Computed values

PdAgZn5 [Imma, No. 74] was studied in r²SCAN, where its interband ε2 (3 eV) equals 11 and its interband ε2 (5 eV) equals 4.6. Within r²SCAN, Sc2HfGe2 [P4/mbm, No. 127] is found to have an interband ε2 (0.5 eV) of 37, an interband ε2 (0.75 eV) of 50, an interband ε2 (1 eV) of 29, an interband ε2 (1.25 eV) of 19, an interband ε2 (1.5 eV) of 11 and an interband ε2 (2 eV) of 16. Within r²SCAN, LaMg4Ru [Pmma] is found to have an interband ε2 (3 eV) of 9.4 and an interband ε2 (5 eV) of 4.6. ThGeS [I4/mmm, No. 139] was studied in r²SCAN, where its interband ε2 (0.5 eV) equals 23, its interband ε2 (0.75 eV) equals 5.8, its interband ε2 (1 eV) equals 3.5, its interband ε2 (1.25 eV) equals 7.7, its interband ε2 (1.5 eV) equals 8.5 and its interband ε2 (2 eV) equals 8.4.